Relaxed structures from a DFT study of these cases:
- a Si dangling bond (backed by three N) with As in place of the Si near the interface of Si3N4 on the polar faces of GaN
- a Si dangling bond (backed by three N) near the interface of Si3N4 on the polar faces of GaN

They can include metastable forms and reference structures, such as a clean host or a free molecule. Learned potentials proposed many of the starting structures, and made any amorphous part.

A periodic cell (AsGa75H20N146Si49), relaxed in HSE06:
291
Lattice="11.4786 0 0 -0.4415 11.4701 0 -0.2932 -0.2245 23.9293" pbc="T T T"
H 7.247 10.301 0.025
N 10.162 1.232 0.448
N 0.031 6.63 0.541
N 9.185 4.406 0.686
N 6.995 1.966 0.818
N 3.84 2.716 0.838
N 0.764 3.568 0.835
N 6.133 4.982 0.763
N 2.167 8.859 0.839
N 10.539 9.637 0.792
N 4.304 11.09 0.778
N 1.687 0.434 0.862
N 3.057 5.778 0.886
N 8.307 7.359 0.929
N 5.266 8.08 0.902
N 7.419 10.403 1.013
Ga 8.741 2.501 1.255
Ga 9.232 10.973 1.322
Ga 0.404 1.683 1.362
Ga 5.692 3.175 1.41
Ga 10.953 4.876 1.416
Ga 4.755 6.263 1.419
Ga 1.781 7.031 1.369
Ga 10.136 7.841 1.353
Ga 0.841 10.184 1.397
Ga 6.53 0.271 1.451
Ga 3.377 0.903 1.455
Ga 2.584 4.084 1.467
Ga 7.848 5.563 1.458
Ga 3.918 9.339 1.496
Ga 7.001 8.615 1.565
N 0.356 1.744 3.34
N 8.799 2.506 3.273
N 10.968 4.834 3.338
N 10.107 7.847 3.316
N 9.221 10.939 3.302
N 6.534 0.196 3.405
N 3.477 0.949 3.407
N 5.655 3.262 3.371
N 2.571 4.001 3.41
N 7.877 5.55 3.38
N 4.818 6.317 3.389
N 1.692 7.091 3.355
N 3.911 9.365 3.416
N 0.815 10.124 3.369
N 7.004 8.613 3.468
Ga 1.684 0.453 3.987
Ga 10.093 1.238 3.995
Ga 7.014 1.997 3.958
Ga 3.902 2.735 4.03
Ga 0.803 3.511 4
Ga 9.213 4.269 3.983
Ga 6.104 5.03 4.022
Ga 3.025 5.807 3.981
Ga -0.051 6.602 4.019
Ga 8.353 7.335 4.02
Ga 2.123 8.862 4.025
Ga 10.531 9.647 3.98
Ga 7.457 10.428 4.011
Ga 5.23 8.084 4.061
Ga 4.345 11.158 4.059
N 7.009 1.987 5.931
N 9.216 4.275 5.935
N 3.023 5.805 5.948
N 10.529 9.647 5.94
N 1.689 0.458 5.962
N 10.094 1.223 5.959
N 3.904 2.743 5.98
N 0.81 3.511 5.955
N 6.117 5.033 5.964
N -0.065 6.582 5.965
N 8.345 7.344 5.961
N 5.228 8.095 5.995
N 2.132 8.875 5.973
N 7.456 10.414 5.963
N 4.345 11.159 6.002
Ga 6.561 0.209 6.601
Ga 3.447 0.965 6.623
Ga 0.381 1.732 6.623
Ga 8.764 2.493 6.586
Ga 5.675 3.243 6.593
Ga 2.579 4.024 6.6
Ga 10.981 4.788 6.593
Ga 7.886 5.552 6.566
Ga 4.785 6.299 6.601
Ga 1.714 7.084 6.595
Ga 10.104 7.877 6.604
Ga 7.005 8.624 6.58
Ga 3.896 9.371 6.615
Ga 0.81 10.151 6.621
Ga 9.217 10.911 6.613
N 8.76 2.496 8.54
N 5.669 3.236 8.545
N 10.994 4.79 8.545
N 7.882 5.564 8.504
N 4.79 6.288 8.548
N 1.719 7.087 8.538
N 6.998 8.626 8.524
N 6.55 0.194 8.563
N 3.448 0.965 8.579
N 0.391 1.728 8.597
N 2.58 4.018 8.559
N 10.11 7.903 8.553
N 3.894 9.356 8.554
N 0.818 10.147 8.592
N 9.216 10.908 8.574
Ga 9.207 4.3 9.13
Ga -0.052 6.6 9.14
Ga 8.336 7.353 9.124
Ga 5.236 8.08 9.143
Ga 10.088 1.228 9.194
Ga 6.995 1.978 9.189
Ga 3.899 2.75 9.216
Ga 0.836 3.514 9.24
Ga 6.13 5.016 9.159
Ga 3.016 5.799 9.201
Ga 2.135 8.858 9.222
Ga 7.444 10.396 9.191
Ga 4.322 11.14 9.179
Ga 1.708 0.441 9.281
Ga 10.548 9.678 9.285
N 8.346 7.375 11.039
N 10.065 1.242 11.135
N 9.202 4.338 11.055
N 6.144 4.981 11.111
N 3.009 5.802 11.147
N -0.057 6.634 11.06
N 5.249 8.043 11.081
N 4.283 11.089 11.116
N 6.995 1.96 11.158
N 3.899 2.755 11.172
N 0.833 3.528 11.236
N 2.148 8.832 11.18
N 7.431 10.392 11.162
N 1.719 0.424 11.261
N 10.556 9.74 11.32
Ga 6.478 0.156 11.72
Ga 8.776 2.562 11.698
Ga 10.965 4.865 11.651
Ga 7.874 5.62 11.717
Ga 4.801 6.247 11.71
Ga 10.092 7.894 11.735
Ga 7 8.583 11.708
Ga 3.933 9.277 11.75
Ga 0.356 1.711 11.845
Ga 5.668 3.214 11.776
Ga 1.678 7.051 11.817
Ga 3.492 0.96 11.861
Ga 2.609 4.051 11.924
Ga 9.13 10.999 11.864
Ga 0.931 10.103 12.008
H 3.743 1.11 13.445
H 0.215 1.518 13.389
N 6.111 0.009 13.556
N 8.949 2.946 13.551
N 10.803 5.194 13.585
N 8.09 5.766 13.632
N 5.021 6.089 13.606
N 9.995 7.809 13.633
N 6.984 8.269 13.598
N 1.401 7.128 13.739
N 4.06 8.67 13.745
N 2.954 4.274 13.802
N 9.028 -0.005 13.941
N 5.58 3.124 13.875
H -0.009 4.531 14.007
N 1.568 9.81 13.962
H 6.549 3.378 14.092
Si 9.163 4.566 14.075
H 4.267 9.603 14.128
Si 8.401 7.406 14.152
Si 5.497 7.598 14.198
Si -0.216 6.83 14.262
Si 4.556 4.639 14.363
H 0.466 2.651 14.461
Si 2.384 8.333 14.484
H 9.325 10.971 14.49
Si 5.613 1.334 14.589
Si 6.964 11.178 14.627
Si 8.845 1.711 14.714
N 0.564 3.394 15.155
N 7.267 1.372 15.29
Si 2.184 3.909 15.274
Si 0.902 10.593 15.257
N 1.528 0.799 15.513
N 9.22 4.323 15.742
N 10.679 10.644 15.679
N 3.372 2.738 15.849
N 4.664 0.464 15.907
N 10.11 1.834 15.907
N 5.695 7.643 15.908
N 8.467 7.846 15.862
N 6.592 10.171 15.931
N -0.382 6.782 16.011
N 4.703 4.827 16.093
Si 10.626 3.454 16.168
N 2.808 8.037 16.173
Si -0.092 0.801 16.284
Si 3.027 1.176 16.283
H 9.097 5.128 16.339
N 1.952 5.251 16.408
Si 7.037 8.584 16.443
Si 9.816 7.581 16.891
Si 4.38 7.925 16.904
N 1.291 10.022 16.897
Si 5.275 10.864 16.922
Si 4.535 3.337 16.987
H 6.414 2.046 17.07
Si 3.447 5.391 17.208
Si 0.494 5.745 17.158
Si -0.36 10.195 17.3
N 4.247 9.575 17.524
N 11.076 4.204 17.611
Si 2.513 9.159 17.599
N 5.689 2.352 17.723
N 2.593 1.354 17.927
N 10.303 8.91 17.933
N -0.143 0.31 18.005
N 9.418 6.41 18.073
N 4.068 6.696 18.104
N 6.844 0.118 18.177
N 3.501 4 18.207
N 7.08 8.766 18.158
H 2.049 0.613 18.34
As 7.735 5.972 18.57
N 0.588 6.736 18.594
H 8.752 2.136 18.65
Si 2.678 2.726 18.942
Si 7.366 10.359 18.881
Si 10.064 3.886 19.044
N 9.649 2.205 19.12
Si 5.902 1.276 19.157
N 8.352 4.41 19.322
N 2.105 8.84 19.332
Si 10.366 0.681 19.422
Si 10.546 6.494 19.381
N 8.978 10.668 19.496
Si 10.104 9.289 19.634
Si 6.501 8.125 19.735
Si 4.273 6.28 19.826
Si 1.592 7.261 19.935
N 4.978 -0.07 19.955
N 1.306 3.028 19.969
N 3.821 2.286 20.122
N 10.925 4.964 20.08
N 5.427 4.901 20.176
N 2.56 5.861 20.268
N 7.481 6.85 20.264
N 9.881 7.764 20.305
N 4.888 7.93 20.272
N 6.637 9.757 20.319
N 6.4 2.478 20.369
Si 7.115 4.046 20.442
N 2.138 0.316 20.504
Si 1.124 4.654 20.612
N -0.03 9.882 20.584
Si 1.717 10.059 20.574
Si 3.772 0.725 20.802
Si 4.9 3.36 20.759
Si 4.78 9.74 20.802
N 10.991 0.933 21.138
Si 1.132 1.599 21.053
H -0.388 10.693 21.101
N 0.686 7.359 21.547
Si 8.685 7.358 21.461
H 0.14 8.217 21.497
N 3.139 9.888 21.668
Si 7.263 10.086 21.917
N 8.373 0.272 22.157
N 7.367 4.298 22.177
N 0.773 4.827 22.322
N 8.197 8.731 22.318
N 4.519 3.63 22.415
N 9.546 6.02 22.362
N 5.53 10.144 22.402
H 7.572 0.814 22.493
N 4.073 0.935 22.477
Si 9.809 1.253 22.508
N 1.676 2.299 22.538
N 10.123 3.027 22.528
H 5.491 6.113 22.563
Si -0.17 6.231 22.645
Si 8.973 4.392 22.84
Si 5.788 4.717 22.941
Si 3.428 2.403 23.046
Si 0.38 3.349 23.043
Si 4.053 10.825 22.957
H 1.929 8.637 23.749
H 10.178 9.397 23.703
H 7.965 7.295 23.85
H 5.014 7.91 23.814

A periodic cell (AsGa75H20N146Si49, charge -1, net moment 1 μB), relaxed in HSE06:
291
Lattice="11.4786 0 0 -0.4415 11.4701 0 -0.2932 -0.2245 23.9293" pbc="T T T"
H 7.281 10.25 0.024
N 10.156 1.224 0.424
N 0.052 6.63 0.566
N 9.187 4.411 0.699
N 3.851 2.72 0.803
N 0.767 3.566 0.824
N 6.13 4.991 0.811
N 2.176 8.855 0.84
N 10.546 9.631 0.803
N 4.307 11.084 0.764
N 1.689 0.429 0.862
N 6.993 1.978 0.866
N 3.067 5.777 0.894
N 5.271 8.081 0.915
N 8.308 7.351 0.958
N 7.42 10.398 1.012
Ga 8.745 2.492 1.235
Ga 0.401 1.678 1.334
Ga 9.233 10.966 1.311
Ga 6.53 0.267 1.421
Ga 3.387 0.909 1.419
Ga 5.683 3.177 1.413
Ga 2.592 4.072 1.444
Ga 10.963 4.872 1.415
Ga 4.758 6.268 1.436
Ga 1.793 7.03 1.377
Ga 10.146 7.836 1.359
Ga 0.846 10.178 1.384
Ga 7.849 5.552 1.482
Ga 3.922 9.346 1.493
Ga 7.002 8.617 1.574
N 0.355 1.739 3.325
N 8.807 2.503 3.271
N 10.973 4.829 3.34
N 10.109 7.841 3.324
N 9.222 10.935 3.299
N 6.535 0.187 3.393
N 3.481 0.948 3.387
N 5.65 3.262 3.381
N 2.573 3.995 3.398
N 7.88 5.545 3.401
N 4.817 6.317 3.405
N 1.697 7.087 3.363
N 3.912 9.363 3.416
N 0.818 10.117 3.364
N 7.006 8.608 3.477
Ga 7.015 1.991 3.933
Ga 1.688 0.45 3.963
Ga 10.095 1.234 3.985
Ga 3.901 2.728 4.022
Ga 0.807 3.503 3.986
Ga 9.218 4.26 3.983
Ga 6.103 5.025 4.027
Ga 3.026 5.797 3.977
Ga -0.048 6.596 4.017
Ga 8.355 7.331 4.024
Ga 2.126 8.86 4.021
Ga 10.533 9.645 3.972
Ga 7.457 10.428 4.004
Ga 4.347 11.159 4.045
Ga 5.229 8.084 4.063
N 1.69 0.451 5.948
N 7.009 1.98 5.921
N 0.811 3.503 5.947
N 9.218 4.267 5.937
N 3.022 5.796 5.947
N 10.529 9.641 5.935
N 10.095 1.216 5.953
N 3.901 2.735 5.976
N 6.116 5.026 5.969
N -0.064 6.575 5.965
N 8.344 7.338 5.965
N 5.227 8.091 5.998
N 2.132 8.869 5.971
N 7.455 10.408 5.959
N 4.343 11.155 5.994
Ga 6.56 0.204 6.591
Ga 3.446 0.958 6.616
Ga 0.382 1.723 6.612
Ga 8.762 2.483 6.578
Ga 5.674 3.233 6.584
Ga 2.578 4.015 6.595
Ga 10.983 4.779 6.586
Ga 7.886 5.544 6.562
Ga 4.783 6.292 6.598
Ga 1.715 7.078 6.59
Ga 10.106 7.872 6.598
Ga 7.004 8.621 6.576
Ga 3.895 9.368 6.609
Ga 0.81 10.147 6.611
Ga 9.216 10.905 6.605
N 8.757 2.485 8.534
N 5.665 3.225 8.538
N 10.995 4.78 8.538
N 7.88 5.554 8.5
N 4.787 6.278 8.545
N 1.72 7.08 8.533
N 10.11 7.896 8.547
N 6.995 8.619 8.52
N 3.891 9.349 8.549
N 6.547 0.185 8.555
N 3.445 0.957 8.573
N 0.389 1.717 8.587
N 2.579 4.009 8.553
N 0.815 10.139 8.584
N 9.213 10.898 8.567
Ga 9.207 4.289 9.12
Ga -0.053 6.592 9.129
Ga 8.334 7.346 9.113
Ga 5.231 8.072 9.137
Ga 10.087 1.216 9.187
Ga 6.989 1.968 9.183
Ga 3.897 2.74 9.216
Ga 0.837 3.502 9.233
Ga 6.126 5.005 9.153
Ga 3.013 5.789 9.198
Ga 2.133 8.852 9.218
Ga 7.441 10.389 9.187
Ga 4.319 11.132 9.176
Ga 1.706 0.431 9.276
Ga 10.546 9.671 9.281
N 9.202 4.325 11.043
N -0.058 6.624 11.045
N 8.343 7.365 11.024
N 10.062 1.226 11.126
N 6.987 1.947 11.149
N 6.14 4.967 11.103
N 3.004 5.788 11.143
N 5.24 8.031 11.071
N 4.279 11.079 11.111
N 3.894 2.746 11.171
N 0.833 3.513 11.226
N 2.143 8.826 11.175
N 7.425 10.382 11.156
N 1.712 0.412 11.251
N 10.552 9.729 11.312
Ga 10.97 4.854 11.633
Ga 6.472 0.144 11.724
Ga 8.769 2.546 11.68
Ga 7.871 5.61 11.7
Ga 4.797 6.234 11.706
Ga 10.09 7.882 11.722
Ga 6.993 8.569 11.695
Ga 0.352 1.698 11.84
Ga 5.664 3.201 11.78
Ga 1.675 7.043 11.808
Ga 3.93 9.268 11.75
Ga 3.483 0.948 11.861
Ga 2.603 4.04 11.933
Ga 9.124 10.985 11.867
Ga 0.926 10.094 12.013
H 3.701 1.084 13.438
H 0.219 1.51 13.384
N 8.938 2.922 13.527
N 6.105 -0.007 13.558
N 10.819 5.177 13.561
N 8.099 5.751 13.607
N 5.013 6.072 13.599
N 9.994 7.793 13.614
N 6.973 8.244 13.576
N 1.397 7.126 13.722
N 4.053 8.66 13.738
N 2.937 4.264 13.813
N 9.028 -0.031 13.931
N 5.572 3.107 13.875
H -0.001 4.516 14
Si 9.176 4.545 14.029
N 1.553 9.811 13.965
H 6.541 3.365 14.092
Si 8.396 7.395 14.133
H 4.266 9.59 14.127
Si 5.49 7.581 14.193
Si -0.216 6.819 14.251
Si 4.543 4.624 14.367
H 0.464 2.64 14.486
Si 2.371 8.332 14.479
H 9.329 10.956 14.488
Si 5.619 1.316 14.609
Si 6.962 11.149 14.629
Si 8.844 1.691 14.698
N 0.561 3.384 15.177
N 7.274 1.348 15.282
Si 2.178 3.897 15.3
Si 0.905 10.603 15.271
N 1.539 0.809 15.532
N 9.247 4.327 15.688
N 10.682 10.661 15.685
N 8.462 7.852 15.829
N 4.66 0.447 15.905
N 10.102 1.83 15.881
N 3.38 2.74 15.865
N 5.687 7.618 15.903
N 6.581 10.13 15.919
N -0.387 6.78 15.992
N 4.695 4.824 16.088
Si 10.61 3.443 16.178
H 9.201 5.182 16.219
N 2.781 8.03 16.157
Si -0.092 0.82 16.281
Si 3.036 1.183 16.317
N 1.918 5.227 16.445
Si 7.031 8.551 16.46
Si 9.817 7.609 16.866
Si 4.358 7.908 16.888
N 1.288 10.04 16.91
Si 5.266 10.83 16.917
Si 4.56 3.329 17.003
H 6.466 2.065 17.099
Si 3.432 5.376 17.21
Si 0.443 5.736 17.183
Si -0.366 10.231 17.318
N 4.232 9.548 17.498
N 10.999 4.196 17.636
Si 2.501 9.151 17.601
N 5.7 2.323 17.723
N 10.297 8.931 17.922
N -0.163 0.367 18.004
N 2.628 1.383 17.963
As 7.7 5.594 17.963
N 9.33 6.445 18.004
N 4.032 6.694 18.083
N 6.832 0.031 18.15
N 3.548 4.015 18.223
N 7.109 8.692 18.183
H 2.107 0.64 18.401
N 0.477 6.742 18.607
Si 7.367 10.303 18.88
Si 2.754 2.752 19.003
Si 9.961 3.902 19.085
Si 5.954 1.188 19.162
N 9.531 2.237 19.175
N 2.081 8.832 19.319
Si 10.319 0.724 19.416
N 8.299 4.578 19.394
Si 10.397 6.479 19.37
H 8.562 2.246 19.533
N 8.974 10.683 19.469
Si 10.092 9.309 19.628
Si 4.221 6.283 19.806
Si 6.54 8.037 19.773
N 4.929 -0.169 19.908
Si 1.516 7.272 19.92
N 1.333 3.047 19.966
N 10.869 4.974 20.096
N 3.907 2.345 20.172
N 5.445 4.977 20.208
N 2.499 5.878 20.228
N 4.877 7.909 20.226
N 9.785 7.79 20.288
N 6.673 9.7 20.336
N 6.53 2.189 20.392
N 2.167 0.331 20.5
Si 1.094 4.667 20.588
Si 7.16 5.184 20.579
N -0.027 9.896 20.565
Si 1.732 10.067 20.573
Si 5.247 3.241 20.736
N 7.371 6.885 20.733
Si 3.819 0.754 20.766
Si 4.774 9.695 20.784
Si 1.148 1.609 21.043
N 10.999 0.955 21.135
H -0.391 10.706 21.082
H 0.121 8.254 21.515
N 0.656 7.388 21.551
Si 8.728 7.502 21.611
H 7.601 1.024 21.71
N 3.125 9.825 21.686
Si 7.279 10.175 21.917
N 8.342 0.38 22.054
N 7.357 4.519 22.213
N 0.773 4.845 22.312
N 4.689 3.539 22.404
N 9.575 6.096 22.428
N 8.355 8.948 22.406
N 5.532 10.124 22.385
N 4.071 0.899 22.459
Si 9.785 1.291 22.477
N 1.697 2.317 22.528
N 10.111 3.065 22.531
H 5.329 6.11 22.649
Si -0.148 6.253 22.657
Si 8.974 4.451 22.858
Si 4.047 10.796 22.929
Si 3.489 2.405 22.99
Si 0.391 3.36 23.025
Si 5.764 4.738 22.991
H 1.945 8.633 23.749
H 10.131 9.391 23.715
H 5.017 7.905 23.826
H 7.954 7.24 23.878

A periodic cell (AsGa75H20N146Si49, charge -2), relaxed in HSE06:
291
Lattice="11.4786 0 0 -0.4415 11.4701 0 -0.2932 -0.2245 23.9293" pbc="T T T"
H 7.328 10.229 0.017
N 10.164 1.218 0.423
N 0.069 6.621 0.579
N 9.199 4.403 0.708
N 4.321 11.07 0.749
N 3.859 2.706 0.803
N 0.779 3.559 0.823
N 6.138 4.979 0.822
N 2.186 8.845 0.838
N 10.555 9.62 0.806
N 1.697 0.419 0.869
N 7.004 1.969 0.878
N 3.077 5.767 0.905
N 5.281 8.071 0.913
N 8.315 7.338 0.964
N 7.432 10.389 1.009
Ga 8.759 2.485 1.225
Ga 0.409 1.672 1.325
Ga 9.243 10.959 1.303
Ga 6.538 0.252 1.403
Ga 3.401 0.894 1.405
Ga 5.689 3.167 1.407
Ga 2.601 4.058 1.438
Ga 10.974 4.866 1.412
Ga 4.771 6.257 1.432
Ga 1.804 7.022 1.379
Ga 10.156 7.824 1.353
Ga 0.853 10.166 1.376
Ga 7.856 5.538 1.485
Ga 3.934 9.339 1.483
Ga 7.012 8.61 1.567
N 0.362 1.732 3.323
N 8.815 2.496 3.272
N 10.981 4.822 3.341
N 10.114 7.833 3.323
N 9.229 10.929 3.299
N 6.542 0.177 3.386
N 3.489 0.938 3.381
N 5.655 3.253 3.381
N 2.58 3.986 3.397
N 7.886 5.537 3.406
N 4.824 6.311 3.406
N 1.705 7.081 3.367
N 3.919 9.356 3.41
N 0.824 10.108 3.361
N 7.013 8.601 3.474
Ga 7.022 1.982 3.921
Ga 1.695 0.443 3.953
Ga 10.102 1.228 3.98
Ga 3.906 2.718 4.017
Ga 0.814 3.496 3.982
Ga 9.226 4.252 3.979
Ga 6.108 5.016 4.023
Ga 3.033 5.789 3.972
Ga -0.042 6.59 4.014
Ga 8.361 7.324 4.021
Ga 2.133 8.854 4.017
Ga 10.539 9.638 3.966
Ga 7.464 10.422 3.996
Ga 4.355 11.152 4.038
Ga 5.236 8.078 4.058
N 1.694 0.446 5.943
N 7.012 1.975 5.915
N 0.815 3.498 5.944
N 9.222 4.263 5.935
N 3.025 5.791 5.945
N 10.533 9.636 5.931
N 10.099 1.211 5.95
N 3.903 2.729 5.973
N 6.118 5.022 5.967
N -0.061 6.572 5.963
N 8.348 7.335 5.964
N 5.23 8.087 5.995
N 2.136 8.865 5.969
N 7.458 10.404 5.954
N 4.346 11.15 5.989
Ga 6.563 0.2 6.585
Ga 3.448 0.953 6.611
Ga 0.387 1.719 6.608
Ga 8.765 2.478 6.572
Ga 5.677 3.228 6.578
Ga 2.581 4.01 6.592
Ga 10.987 4.775 6.582
Ga 7.888 5.541 6.557
Ga 4.785 6.288 6.595
Ga 1.719 7.074 6.587
Ga 10.109 7.868 6.596
Ga 7.007 8.618 6.573
Ga 3.898 9.365 6.606
Ga 0.813 10.143 6.607
Ga 9.219 10.899 6.6
N 6.547 0.183 8.549
N 8.757 2.483 8.527
N 5.663 3.225 8.532
N 10.996 4.778 8.531
N 7.878 5.554 8.493
N 4.786 6.277 8.542
N 1.72 7.078 8.53
N 10.111 7.894 8.544
N 6.994 8.619 8.516
N 3.89 9.348 8.545
N 3.446 0.955 8.569
N 0.39 1.716 8.581
N 2.578 4.007 8.551
N 0.814 10.136 8.579
N 9.213 10.894 8.561
Ga 9.207 4.29 9.112
Ga -0.052 6.588 9.13
Ga 8.334 7.344 9.109
Ga 5.23 8.071 9.135
Ga 10.088 1.212 9.18
Ga 6.988 1.968 9.176
Ga 3.896 2.74 9.216
Ga 0.834 3.501 9.234
Ga 6.125 5.004 9.151
Ga 3.012 5.787 9.199
Ga 2.132 8.851 9.219
Ga 7.441 10.389 9.187
Ga 4.319 11.131 9.174
Ga 1.705 0.429 9.273
Ga 10.546 9.67 9.283
N 9.199 4.331 11.029
N -0.06 6.62 11.044
N 8.34 7.367 11.017
N 10.062 1.223 11.113
N 6.981 1.953 11.136
N 6.135 4.97 11.099
N 2.999 5.788 11.142
N 5.236 8.033 11.066
N 4.275 11.08 11.107
N 1.707 0.411 11.243
N 3.889 2.748 11.17
N 0.825 3.514 11.223
N 2.14 8.826 11.173
N 7.421 10.386 11.154
N 10.548 9.731 11.31
Ga 10.96 4.854 11.646
Ga 6.468 0.153 11.72
Ga 8.77 2.547 11.661
Ga 7.869 5.612 11.699
Ga 4.793 6.237 11.707
Ga 10.088 7.881 11.72
Ga 6.991 8.571 11.694
Ga 0.347 1.698 11.838
Ga 5.66 3.205 11.782
Ga 1.669 7.043 11.814
Ga 3.927 9.269 11.754
Ga 3.475 0.948 11.861
Ga 2.593 4.041 11.938
Ga 9.12 10.991 11.877
Ga 0.923 10.094 12.019
H 3.663 1.08 13.433
H 0.222 1.509 13.381
N 8.952 2.929 13.489
N 6.106 0.033 13.55
N 10.804 5.179 13.572
N 8.086 5.754 13.601
N 4.995 6.079 13.597
N 9.991 7.792 13.604
N 6.97 8.239 13.566
N 1.389 7.132 13.721
N 4.05 8.669 13.732
N 2.908 4.271 13.817
N 9.031 -0.009 13.923
N 5.555 3.124 13.873
H -0.02 4.516 14.015
Si 9.158 4.548 14.037
N 1.549 9.818 13.963
H 6.52 3.395 14.094
Si 8.396 7.398 14.136
H 4.261 9.595 14.132
Si 5.488 7.586 14.194
Si -0.225 6.823 14.265
Si 4.514 4.637 14.371
H 0.425 2.655 14.505
Si 2.367 8.336 14.48
H 9.325 10.98 14.49
Si 5.623 1.341 14.619
Si 6.965 11.186 14.62
Si 8.849 1.737 14.701
N 0.524 3.403 15.189
N 7.278 1.381 15.278
Si 2.148 3.906 15.313
Si 0.908 10.613 15.275
N 1.543 0.82 15.529
N 9.189 4.276 15.675
N 10.688 10.669 15.689
N 8.473 7.882 15.812
N 4.662 0.465 15.9
N 10.104 1.828 15.887
N 3.366 2.756 15.869
N 5.695 7.637 15.898
N 6.571 10.155 15.887
N -0.393 6.797 15.997
N 4.665 4.843 16.085
N 2.786 8.036 16.149
Si 10.569 3.459 16.202
Si -0.087 0.829 16.286
Si 3.037 1.195 16.319
H 8.61 4.802 16.34
Si 7.047 8.586 16.435
N 1.885 5.229 16.459
Si 9.802 7.607 16.884
Si 4.366 7.909 16.887
N 1.297 10.052 16.91
Si 5.274 10.841 16.916
Si 4.554 3.348 17.007
H 6.472 2.101 17.111
Si 3.4 5.386 17.215
Si 0.401 5.742 17.197
Si -0.36 10.242 17.326
N 4.237 9.556 17.485
Si 2.507 9.154 17.599
N 5.69 2.336 17.723
N 10.965 4.208 17.651
N 10.305 8.947 17.932
N -0.155 0.385 18.005
N 2.638 1.389 17.966
As 7.59 5.724 18.023
N 9.315 6.49 18.038
N 6.842 0.043 18.144
N 4.008 6.701 18.076
N 7.154 8.748 18.138
N 3.543 4.026 18.228
H 2.124 0.643 18.407
N 0.461 6.748 18.62
Si 7.376 10.31 18.887
Si 2.764 2.757 19.012
Si 9.905 3.942 19.098
Si 5.96 1.188 19.159
N 9.517 2.258 19.185
N 2.088 8.831 19.311
Si 10.317 0.747 19.413
N 8.282 4.626 19.425
Si 10.367 6.501 19.386
H 8.546 2.252 19.543
N 8.983 10.706 19.48
Si 10.098 9.325 19.638
Si 6.613 7.905 19.668
Si 4.238 6.283 19.8
N 4.952 -0.177 19.903
Si 1.517 7.271 19.913
N 1.342 3.05 19.97
N 10.857 4.987 20.109
N 3.921 2.344 20.177
N 5.443 4.977 20.245
N 2.5 5.879 20.221
N 4.918 7.891 20.186
N 9.786 7.817 20.326
N 6.701 9.648 20.32
N 6.54 2.184 20.391
N 2.186 0.33 20.5
Si 1.087 4.674 20.578
Si 7.171 5.231 20.598
N -0.007 9.903 20.564
Si 1.753 10.062 20.569
Si 5.265 3.244 20.741
Si 3.841 0.744 20.76
Si 4.841 9.652 20.755
N 7.366 6.913 20.881
Si 1.163 1.608 21.039
N 11.011 0.967 21.131
H -0.368 10.711 21.086
H 0.128 8.254 21.524
N 0.669 7.392 21.562
H 7.609 1.037 21.687
Si 8.742 7.535 21.662
N 3.152 9.806 21.67
Si 7.303 10.17 21.893
N 8.346 0.394 22.044
N 7.363 4.515 22.235
N 0.787 4.842 22.312
N 4.707 3.519 22.418
N 8.412 9.004 22.447
N 5.56 10.113 22.373
N 4.084 0.883 22.457
Si 9.791 1.295 22.461
N 1.709 2.309 22.531
N 10.12 3.067 22.539
N 9.594 6.105 22.462
H 5.316 6.098 22.677
Si -0.133 6.251 22.657
Si 8.981 4.459 22.861
Si 4.069 10.774 22.901
Si 3.503 2.39 22.984
Si 0.402 3.357 23.019
Si 5.775 4.729 22.995
H 1.952 8.619 23.746
H 10.114 9.383 23.717
H 5.03 7.892 23.823
H 7.954 7.206 23.883
